DFT results

crystal, case, theory, remark, result
TiF4 adsorbed on Si-terminated C54-TiSi2(111) precovered with 10.3 Cl per nm², 1.36 nm² cell, RPBE//rev-vdW-DF2, the same calculation in rev-vdW-DF2 missed its lab check on clean surfaces; the surface itself rearranges; the layer rearranges into a lower form than its reference; may include a further rebuilding of the surface, binding energy to the surface (negative if bound) 0.22 eV; adsorption energy difference from the bare surface (positive if weaker) 0.13 eV
Al(CH2CHCH2)Cl2 on Al-terminated NiAl(100), -, RPBE//rev-vdW-DF2, the same calculation in rev-vdW-DF2 missed its lab check, "binding energy to the surface (negative if bound) -1.94 eV; formation energy ΔE_f with respect to solid aluminum and gaseous CH4, HCl and H2 -0.29 eV"
"MeOH adsorbed on fluorinated wurtzite ZnO(0001), with 5.6 bridging F per nm²", "molecular adsorption, coverage 0.92 nm⁻²", r2SCAN+rVV10, not checked against measurements; the slab has an unscreened polarization field; a bond of the surface opens, ΔE_ads (negative means binding) -1.26 eV
"CF2 at the α-quartz SiO2(0001) surface, F density 9.7 per nm²", "molecular adsorption, coverage 0.70 nm⁻²", r2SCAN+rVV10, "not checked against measurements; at best metastable, as a reacted form is lower in r2SCAN+rVV10", ΔE_ads (negative means binding) -0.25 eV